First-principles data

1. CuSi2O5 [C2/m, no. 12]: r2SCAN+U+rVV10 interlayer sliding barrier 2.50 meV/Å², interlayer sliding barrier (at the harder gap if there are two) 2.50 meV/Å²
2. Co21Cu6Al25Ge2 [Pmmm]: DFT-r2SCAN (remark: the magnetic order is undecided) maximum on-site magnetic moment 0.80 μB, μ0M 0.23 T, abs((N_↑ − N_↓)/(N_↑ + N_↓)) at EF 21 %, energy advantage of parallel spin alignment over the best alternative arrangement 4 meV per magnetic atom
3. CsRbSc2O4 [P4/nmm, no. 129]: r2SCAN+rVV10 formation energy -3.0 eV atom⁻¹
4. Bi4Ge5HO14(BO3) [P1, no. 1]: r2SCANh cell volume per atom 15 Å³/atom
5. KCuC2 [P4/mmm, no. 123]: DFT-r2SCAN formation energy 0.2 eV atom⁻¹
6. ZrTaRu2 [P4/mmm, no. 123], (111) surface: DFT-r2SCAN surface energy γ 2.0 J m⁻²
7. cobalt diboride [P21/m, no. 11]: DFT-r2SCAN maximum on-site magnetic moment 0.42 μB, μ0M 0.00 T, abs((N_↑ − N_↓)/(N_↑ + N_↓)) at EF 0.00 %, energy advantage of parallel spin alignment over the best alternative arrangement -14 meV per magnetic atom
8. Ba3H5I [Cmcm], (010) surface: DFT-r2SCAN ionisation energy 4.8 eV
9. Cs2CaCl4 [P21/c], no spin: DFT-r2SCAN formation energy -2.4 eV atom⁻¹
10. CaTcSiO5 [C2/c]: DFT-r2SCAN density ρ 4.31 g cm⁻³, formation energy with respect to competing phases 1 meV per atom, cohesive energy of the solid 6.07 eV atom⁻¹
11. CuAt [F-43m, no. 216]: r2SCAN+rVV10 cell volume per atom 30 Å³/atom
12. MgZn2Cl6 [P-31m]: r2SCAN+rVV10 G 14 GPa, elastic modulus (E) 35 GPa
13. RhPt2Cu [P4/mmm, no. 123]: DFT-r2SCAN density ρ 16.40 g cm⁻³, formation energy with respect to competing phases 22 meV per atom, cohesive energy of the solid 5.27 eV atom⁻¹, density of states at the Fermi level 0.68 per eV per atom
14. Ag4HgGe2S7 [Cc]: r2SCAN+rVV10 G 13 GPa, elastic modulus (E) 37 GPa
15. Mg2RhPt2 [I4/mmm, no. 139], (103) surface: DFT-PBEsol work function φ 4.4 eV
16. Nb4Al2C3 [P63/mmc, no. 194], (0001) surface: DFT-r2SCAN work function φ 4.3 eV
17. Sc8C5F3 [P-4m2]: DFT-r2SCAN surface energy γ of the lowest-energy face in its most stable termination 1.07 J m⁻², electron work function for the energetically most favorable surface orientation and termination 2.95 eV
18. PtAs2 [Pa-3], temperature: 300, doping: 20: DFT-r2SCAN n-type Fermi surface complexity factor Nv*K* at 10²⁰ cm⁻³ and 300 K 3.5, n-type power factor anisotropy at 300 K (best-axis peak over worst-axis value at the same doping) 1.0, p-type Fermi surface complexity factor Nv*K* at 10²⁰ cm⁻³ and 300 K 13.0, p-type power factor anisotropy at 300 K (best-axis peak over worst-axis value at the same doping) 1.0
19. SrRhAl4 [Cmcm, no. 63]: DFT-r2SCAN cell volume per atom 20 Å³/atom
20. Ca9In10Si12O48 [F222]: DFT-r2SCAN density ρ 4.68 g cm⁻³, formation energy with respect to competing phases 35 meV per atom, cohesive energy of the solid 5.76 eV atom⁻¹
21. V3(PO4)2 [R-3m], neutral V vacancy, V-rich: r2SCAN+U E_form 2.3 eV
22. ZrCo4B4 [P42/n], no spin: DFT-r2SCAN density ρ 7.50 g cm⁻³, cohesive energy of the solid 5.92 eV atom⁻¹, density of states at the Fermi level 0.311 per eV per atom
23. Zr3Si2C2 [P63/mmc, no. 194]: DFT-r2SCAN density ρ 5.27 g cm⁻³, formation energy with respect to competing phases 215 meV per atom, cohesive energy of the solid 6.62 eV atom⁻¹, density of states at the Fermi level 0.22 per eV per atom
24. Ba3TeO6 [R-3]: r2SCAN+rVV10 net spin moment 0.0 μB per atom